CH3C(a) → CH2C(a) + H(a) on the Si-terminated (111) face of NiSi2; RPBE//rev-vdW-DF2; transition-state energy relative to the adsorbed reactant: 1.07 eV
the reaction CH3C(O)CC(CH3)O* → CH3C(O)CC(CH2)O* + H* on Mo(110); RPBE//rev-vdW-DF2 (remark: not checked against measurements); ΔE_rxn (species adsorbed separately): 0.01 eV